Formula; Space group; Case; Theory; Remark; Result; experimental value
Lu₅Sc₃C₆; No. 1; -; DFT (LDA); doubtful: it includes the strain energy of another functional's geometry; energy of mixing ΔE_mix (reference states: Sc₄C₃ and Lu₄C₃, both in space group I4̄3d) 12.50 meV per atom; -
Ba₂Pt₄InSn; No. 164; -; r2SCAN+SOC; -; electronic density of states near the Fermi level (within about 0.4 eV) 0.439 states/eV per atom; -
NaBa₃Ru₂O₉; No. 164; substitutional cesium impurity at the barium site (site 1 of 2), 1 out of 6; DFT-PBEsol; -; electronic density of states near the Fermi level (within about 0.4 eV) 0.579 states/eV per atom; -
LiN3; R-3m; (11-20) surface, 6.5 Å film; DFT-r2SCAN; -; surface energy σ 0.19 J/m^2; -
Fr2TeS2; Cmc21; (110) surface, 6.4 Å film; DFT-HSE06; -; "average nearest-neighbor distance 2.842 Å; geometric slab thickness excluding atomic radii 6.256 Å; shortest interatomic distance 2.382 Å"; -
Ti4FeNi; -; (110) film, about 8 Å thick, with Cr for the outermost Fe; DFT-r2SCAN; -; E_vac − EF 4.36 eV; -
Na₂TaBiO₆; No. 146; substitutional molybdenum impurity at the tantalum site, x_Mo = 14.3%; DFT-HSE06; -; "calculated largest energy gap near the Fermi level 2.514 eV; calculated E_LUMO − E_HOMO 0.000 eV"; -
Cs₂MoOBr₅; No. 107; -; DFT-PBEsol; -; largest atomic spin magnetic moment 0.435 Bohr magnetons; -
Tc₂P₃; No. 12; neutral phosphorus vacancy (site 3 of 3), calculated in a cell of 30 atoms; r2SCAN+rVV10; -; electronic density of states near the Fermi level (within about 0.4 eV) 0.400 states/eV per atom; -
Li₂O; -; (311)-oriented slab, approximately 14 Å thick, with Cu on the outermost Li sites; DFT-HSE06; -; calculated min. direct gap 3.451 eV; -
Zr5C4N; Immm; (010) surface, 4.6 Å film; PET-OMAD-S (machine-learned potential); -; surface energy σ 1.68 J/m^2; -
Zn₃Ta₂O₈; No. 15; substitutional hydrogen impurity at the oxygen site (site 3 of 4), 1 out of 16; DFT-r2SCAN; -; substitution energy 5.63 eV; -
Ba2YMoO6; Fm-3m; (110) surface, 8.8 Å film; DFT-HSE06; doubtful: it includes the strain energy of another functional's geometry; surface energy σ 1.12 J/m^2; -
Ca₂Pd₄InSn; -; (101̄0)-oriented slab, approximately 8 Å thick, with Eu on the outermost Ca sites; DFT-r2SCAN; -; E_vac − EF 3.26 eV; -
GdY3Sc4O12; Pm; -; SevenNet-l3i5+D3(BJ) (machine-learned potential); -; "isotropic shear modulus μ (Hill approximation) 76.00 GPa; Young's modulus E in the Hill approximation 197.6 GPa; maximum zone-centre phonon frequency ω_max of the modelled cell 650.5 cm-1; energy of mixing ΔE_mix (reference states: GdScO₃ and YScO₃, both in space group Pnma) 0.202 meV per atom; Poisson's ratio νH in the Hill approximation 0.300; isotropic aggregate VP 7.058 km/s"; -
Ti₂Cu₃Al₃; No. 47; substitutional mercury impurity at the aluminum site (site 2 of 3), 1 out of 12; DFT-PBEsol; -; substitution energy 1.14 eV; -
CdCoOS(101); No. 129; t_film = 10.2 Å; DFT-PBEsol; -; E_vac − EF 4.85 eV; -
FePt₃Ni₂; No. 65; neutral nickel-on-iron antisite defect, calculated in a cell of 36 atoms; DFT-HSE06; doubtful: the cells may be in different spin or electronic states, so their differences needn't come from the stated change; "electronic density of states near the Fermi level (within about 0.4 eV) 0.281 states/eV per atom; spin polarization near the Fermi level -26.24 %; net μ_spin per cell 39.97 Bohr magnetons; largest atomic spin magnetic moment 3.688 Bohr magnetons"; -
YPtAu₂; No. 119; neutral platinum-on-gold antisite defect (site 1 of 2), 36-atom host supercell, chemical potentials taken from the elemental phases; SevenNet-0 (machine-learned potential); -; defect formation energy -0.45 eV; -
Sr2Sb2Te; I4/mmm; (101) surface, 8.3 Å film; DFT-r2SCAN; -; ionization potential (IP) 2.76 eV; -
Ta₂CoSi₂(100); No. 12; t_film = 16.8 Å; DFT-HSE06; doubtful: it includes the strain energy of another functional's geometry; surface energy σ 2.73 J/m^2; -
Mg₃Zn₂Sn; No. 123; -; PET-MAD-S 1.6 (machine-learned potential); -; bulk modulus B0 48 GPa; -
AgSbTe₂; No. 12; -; DFT-PBEsol; -; formation energy from the elements -0.08 eV per atom; AgSbTe2 (Fm-3m): formation enthalpy -44.5 kJ/mol (298 K, EMF)
Rh₄Ni; No. 87; -; optPBE-vdW; doubtful: it includes the strain energy of another functional's geometry; formation energy from the elements 0.03 eV per atom; -